{"compound": "amorphous SiO₂ film surface with an areal OH density of 4.1/nm²", "system": "reaction O-[C4H12NSi]* + Hf(OiPr)4 → O-Hf(OiPr)3* + [C4H12NSi]OiPr (Hf(OiPr)4 = tetraisopropoxohafnium) at a full inhibitor layer of bis(dimethylamino)dimethylsilane (bound by SiMe2(NMe2)2 + H* → SiC4H12N* + C2H7N; 2.1 per nm²), less one molecule per cell,, 1.45 nm² cell", "method": "rev-vdW-DF2//r2SCAN+rVV10", "remark": "not checked against measurements; an unconfirmed saddle; one patch of a glass that a learned potential made; the reference layer relaxed to a lower form; the slab has a lower form", "ΔE‡ relative to the separated reactants [eV]": 0.67}